PBEsol+DMFT run on Al2CuCo [P4/mmm] finished: largest persistent d-electron local moment in the paramagnet = 0.254 μB, largest instantaneous d-electron local moment = 1.325 μB, QP mass enhancement = 1.395
PBEsol+DMFT run on LaYRuPd [F-43m] finished: largest persistent d-electron local moment in the paramagnet = 0.086 μB, largest instantaneous d-electron local moment = 1.477 μB, QP mass enhancement = 1.090
PBEsol+DMFT run on TaVC2 [R-3m], in the HfTaC2 lattice finished: largest persistent d-electron local moment in the paramagnet = 0.338 μB, largest instantaneous d-electron local moment = 1.842 μB, QP mass enhancement = 1.308
PBEsol+DMFT run on NbHf [Fd-3m] finished: largest persistent d-electron local moment in the paramagnet = 0.150 μB, largest instantaneous d-electron local moment = 1.755 μB, QP mass enhancement = 1.065